Calculated properties

bilayer of GaSe-type In2SSe (Se-In-In-S from the bottom) on InSe in AbbA BaaB stacking, sites lettered from the bottom, anions in capitals, strained to a common lattice by optB86b-vdW (remark: not checked against measurements; sensitive to the choice of valence shells) -> distance from the top atomic plane of the lower layer to the bottom atomic plane of the upper layer 3.081 angstrom
AbA-BcB-stacked parallel H-MoTe2 bilayer, under a vertical pressure of 8 GPa, sites lettered from the bottom, anions in capitals by LDA (remark: not checked against measurements) -> distance from the top atomic plane of the lower layer to the bottom atomic plane of the upper layer 2.802 angstrom, electrostatic potential of the top vacuum region relative to the bottom one -138.0 mV, interlayer shear frequency ωS in the rigid-layer model 33.8 1/cm, interlayer breathing mode frequency in the rigid-layer approximation 53.3 1/cm, splitting between the two highest valence bands at K 194 meV, difference in mean electrostatic potential at the atomic sites (upper layer minus lower) -128.7 mV
parallel bilayer of MgCl2 on H-MoTe2 in AbA BcA stacking, sites lettered from the bottom, anions in capitals, strained to a common lattice by rev-vdW-DF2 (remark: not checked against measurements; sensitive to the choice of valence shells) -> distance from the top atomic plane of the lower layer to the bottom atomic plane of the upper layer 3.404 angstrom
bilayer ZrSe2 stacked AbC AcB with one layer rotated in plane by 180°, at +2% biaxial strain, sites lettered from the bottom, anions in capitals by r2SCAN+rVV10 (remark: not checked against measurements) -> distance from the top atomic plane of the lower layer to the bottom atomic plane of the upper layer 3.163 angstrom, electrostatic potential of the top vacuum region relative to the bottom one 48.1 mV, interlayer shear frequency ωS in the rigid-layer model 13.4 1/cm, interlayer breathing mode frequency in the rigid-layer approximation 30.7 1/cm, difference in mean electrostatic potential at the atomic sites (upper layer minus lower) 39.8 mV, net number of electrons transferred per unit area from the lower layer to the upper layer -1.13 ×10¹² cm⁻²
parallel bilayer of GaSe-type AlS on H-MoTe2 in AbA BccB stacking, sites lettered from the bottom, anions in capitals, strained to a common lattice by optB86b-vdW (remark: not checked against measurements; sensitive to the choice of valence shells) -> distance from the top atomic plane of the lower layer to the bottom atomic plane of the upper layer 3.339 angstrom
bilayer HfS2 stacked AbC AcB with one layer rotated in plane by 180°, under a vertical pressure of 8 GPa, sites lettered from the bottom, anions in capitals by r2SCAN+rVV10 (remark: not checked against measurements) -> distance from the top atomic plane of the lower layer to the bottom atomic plane of the upper layer 2.544 angstrom, electrostatic potential of the top vacuum region relative to the bottom one -1.9 mV, interlayer shear frequency ωS in the rigid-layer model 28.3 1/cm, interlayer breathing mode frequency in the rigid-layer approximation 65.0 1/cm, difference in mean electrostatic potential at the atomic sites (upper layer minus lower) -12.2 mV, net number of electrons transferred per unit area from the lower layer to the upper layer 0.08 ×10¹² cm⁻²
bilayer α-In2Se3 with oppositely polarized layers (tetrahedral sides outward) in AbBcA BaCcB registry, under a vertical pressure of 2 GPa, sites lettered from the bottom, anions in capitals by r2SCAN+rVV10 (remark: not checked against measurements; a layer's own planes slip at some shifts, so it may keep its form only by symmetry) -> distance from the top atomic plane of the lower layer to the bottom atomic plane of the upper layer 2.776 angstrom, electrostatic potential of the top vacuum region relative to the bottom one 34.5 mV, interlayer shear frequency ωS in the rigid-layer model 17.5 1/cm, interlayer breathing mode frequency in the rigid-layer approximation 30.8 1/cm, difference in mean electrostatic potential at the atomic sites (upper layer minus lower) 33.5 mV, net number of electrons transferred per unit area from the lower layer to the upper layer -1.37 ×10¹² cm⁻²
parallel-stacked bilayer WS2 in AbA BcB registry, under a vertical pressure of 4 GPa, sites lettered from the bottom, anions in capitals by rev-vdW-DF2 (remark: not checked against measurements; sensitive to the choice of valence shells) -> distance from the top atomic plane of the lower layer to the bottom atomic plane of the upper layer 2.727 angstrom
bilayer of GaSe-type Ga2SSe (Se-Ga-Ga-S from the bottom) on H-MoTe2 in AbA BccB stacking, sites lettered from the bottom, anions in capitals, strained to a common lattice by LDA (remark: not checked against measurements) -> distance from the top atomic plane of the lower layer to the bottom atomic plane of the upper layer 3.208 angstrom, electrostatic potential of the top vacuum region relative to the bottom one -208.3 mV, interlayer shear frequency ωS in the rigid-layer model 17.0 1/cm, interlayer breathing mode frequency in the rigid-layer approximation 26.6 1/cm
antiparallel HfS2/ZrS2 heterobilayer with AbC AcB stacking (HfS2 on top), sites lettered from the bottom, anions in capitals, strained to a common lattice by optB86b-vdW (remark: not checked against measurements; sensitive to the choice of valence shells) -> distance from the top atomic plane of the lower layer to the bottom atomic plane of the upper layer 3.005 angstrom
bilayer of α-In2Se3-type In2S3 (fourfold side down) on α-In2Se3-type In2S3 (fourfold side up) in AcBbA BaAcB stacking, sites lettered from the bottom, anions in capitals by LDA (remark: not checked against measurements; a layer's own planes slip at some shifts, so it may keep its form only by symmetry) -> distance from the top atomic plane of the lower layer to the bottom atomic plane of the upper layer 2.881 angstrom, interlayer shear frequency ωS in the rigid-layer model 14.6 1/cm, interlayer breathing mode frequency in the rigid-layer approximation 27.3 1/cm
bilayer SnSe2 stacked AbC AcB with one layer rotated in plane by 180°, at +2% biaxial strain, sites lettered from the bottom, anions in capitals by rev-vdW-DF2 (remark: not checked against measurements; sensitive to the choice of valence shells) -> distance from the top atomic plane of the lower layer to the bottom atomic plane of the upper layer 2.790 angstrom